{"formula": "MnFeAlAs", "sg": "#4", "case": "-1% uniaxial strain along [100]", "xc": "DFT-PBEsol", "lattice constant a [Å]": 4.578, "lattice constant b [Å]": 4.655, "lattice constant c [Å]": 4.690, "density [g/cm³]": 7.077, "mean distance to the nearest neighbour [Å]": 2.346, "shortest distance from Mn to its first shell of neighbours [Å]": 2.363}
{"formula": "Ba3ZrRuSnO9", "sg": "#38", "xc": "TPSS", "remark": "doubtful: it includes the strain energy of another functional's geometry", "formation energy [eV per atom]": -2.49}
{"formula": "ordered Sn1.5Ge0.5C", "sg": "#119", "case": "+0.75% uniaxial strain along [110]", "xc": "DFT-PBEsol", "volume [Å³ per atom]": 19.8}
{"formula": "Hf2TiSnS8", "case": "ultrathin sheet, +1.5% uniaxial strain in its plane, at right angles to a shortest lattice vector", "xc": "SCAN", "ionization energy [eV]": 6.66}
{"formula": "PbHg4S5", "sg": "Imm2", "case": "+1% biaxial strain in the (100) plane", "xc": "DFT-PBE", "electron effective mass [electron masses]": 0.55}
{"formula": "In3TeSeS", "sg": "Cm", "case": "at 4.5 GPa", "xc": "DFT (LDA)", "remark": "doubtful: the gap is so narrow that the bands may be inverted", "electron effective mass [electron masses]": 0.08}
{"formula": "ScGaSi2O7", "sg": "#5", "case": "on the lattice of ScInSi2O7", "xc": "DFT (LDA)", "remark": "doubtful", "hole mass (harmonic mean over directions) [m_e]": 2.181}
{"formula": "SnSi4CGe4", "sg": "#160", "xc": "DFT (r2SCAN)", "volume [Å³ per atom]": 20.4}